Crystal	Case	Theory	Remark	Activation energy for diffusion [eV]
one additional N atom incorporated in an amorphous Ta50N32O18 matrix	one simulation box, energy maximum along the lowest-barrier percolating route, surrounded by Ta at 2.01, 2.02 and 2.10 Å, before zero-point correction	RPBE on rescaled r2SCAN geometries	not checked against measurements; a cell of the glass isn't fully settled; the settled glass's own saddles weren't calculated, which makes the barrier unsure; a most stable site has a host atom moved to another place, and a lower one may have been missed; exchange with the host's own atoms wasn't searched, and may be easier; for H in metallic glasses such barriers are mostly above the measured ones; a learned potential made the glass	2.33
one additional O atom incorporated in an amorphous Ti35Si22N43 matrix	single cell, highest saddle of the easiest percolating path, neighbours Si 1.70, Ti 1.98, Ti 2.09 Å, no ZPE	RPBE on rescaled r2SCAN geometries	not checked against measurements; a site's energy may be too low, if the glass itself settled; a cell of the glass isn't fully settled; the settled glass's own saddles weren't calculated, which makes the barrier unsure; a most stable site has a host atom moved to another place, and a lower one may have been missed; for H in metallic glasses such barriers are mostly above the measured ones; a learned potential made the glass	2.48
one additional S atom incorporated in an amorphous Ta36Si14N50 matrix	single cell, highest saddle of the easiest percolating path, neighbours Si 2.03, Ta 2.34, Ta 2.61, Ta 2.63 Å, no ZPE	r²SCAN	not checked against measurements; a cell of the glass isn't fully settled; the settled glass's own saddles weren't calculated, which makes the barrier unsure; a most stable site has a host atom moved to another place, and a lower one may have been missed; for H in metallic glasses such barriers are mostly above the measured ones; a learned potential made the glass	3.72
one additional S atom incorporated in an amorphous WN matrix	one periodic cell, bottleneck saddle of the easiest infinite path, local environment N (2.17 Å), W (2.25, 2.26, 2.58, 2.64, 2.84 Å), ZPE-uncorrected	RPBE on rescaled r2SCAN geometries	not checked against measurements; the glass itself settled at a site, which makes this unsure; a most stable site has a host atom moved to another place, and a lower one may have been missed; an unconverged hop may be higher; for H in metallic glasses such barriers are mostly above the measured ones; a learned potential made the glass	3.89
one additional F atom incorporated in an amorphous W36Si14N50 matrix	in one cell, at the highest saddle of the easiest endless path, with nearby atoms W 2.11, N 2.20, N 2.25, W 2.29, N 2.30, W 2.48 Å away, without zero-point energy	r²SCAN	not checked against measurements; the glass itself settled at a site, which makes this unsure; a most stable site has a host atom moved to another place, and a lower one may have been missed; an unconverged hop may be higher; for H in metallic glasses such barriers are mostly above the measured ones; a learned potential made the glass	3.83
one additional Br atom incorporated in an amorphous WSi2 matrix	in one cell, at the highest saddle of the easiest endless path, with nearby atoms Si 2.40, W 2.48, Si 2.50, Si 2.57, Si 2.72 Å away, without zero-point energy	PBEsol on rescaled r2SCAN geometries	not checked against measurements; a site's energy may be too low, if the glass itself settled; a most stable site has a host atom moved to another place, and a lower one may have been missed; for H in metallic glasses such barriers are mostly above the measured ones; a learned potential made the glass	3.91
one additional F atom incorporated in an amorphous Ta50C25N25 matrix	averaged over structural models, ZPE neglected	RPBE on rescaled r2SCAN geometries	not checked against measurements; a site's energy may be too low, if the glass itself settled; a most stable site has a host atom moved to another place, and a lower one may have been missed; an unconverged hop may be higher; the glass itself settled at a site, which makes this unsure; for H in metallic glasses such barriers are mostly above the measured ones; a learned potential made the glass	2.74
one additional O atom incorporated in an amorphous W2N matrix	averaged over structural models, ZPE neglected	r²SCAN	not checked against measurements; a site's energy may be too low, if the glass itself settled; a cell of the glass isn't fully settled; the settled glass's own saddles weren't calculated, which makes the barrier unsure; a most stable site has a host atom moved to another place, and a lower one may have been missed; the glass itself settled at a site, which makes this unsure; one hop may have a higher saddle; for H in metallic glasses such barriers are mostly above the measured ones; a learned potential made the glass	2.99
one additional O atom incorporated in an amorphous W39Si23N38 matrix	in one cell, at the highest saddle of the easiest endless path, with nearby atoms Si 1.70, Si 1.76, Si 1.83, W 2.42 Å away, without zero-point energy	RPBE on rescaled r2SCAN geometries	not checked against measurements; a site's energy may be too low, if the glass itself settled; a cell of the glass isn't fully settled; the settled glass's own saddles weren't calculated, which makes the barrier unsure; a most stable site has a host atom moved to another place, and a lower one may have been missed; a lower path may have been missed; for H in metallic glasses such barriers are mostly above the measured ones; a learned potential made the glass	3.48
an extra O atom in amorphous Ta36Si14N50	in one cell, at the highest saddle of the easiest endless path, with nearby atoms Si 1.67, Ta 2.02, Ta 2.08 Å away, without zero-point energy	PBEsol on rescaled r2SCAN geometries	not checked against measurements; a most stable site has a host atom moved to another place, and a lower one may have been missed; one hop may have a higher saddle; the chain of hops may not join up in DFT; for H in metallic glasses such barriers are mostly above the measured ones; a learned potential made the glass	2.31
one additional Br atom incorporated in an amorphous Ti35Si22N43 matrix	in one cell, at the highest saddle of the easiest endless path, with nearby atoms Ti 2.40, Ti 2.42, Ti 2.44, N 2.57, Ti 2.59, N 2.71, Ti 2.74 Å away, without zero-point energy	r²SCAN	not checked against measurements; a site's energy may be too low, if the glass itself settled; a saddle's energy may be too low, if the glass itself settled; a most stable site has a host atom moved to another place, and a lower one may have been missed; for H in metallic glasses such barriers are mostly above the measured ones; a learned potential made the glass	4.88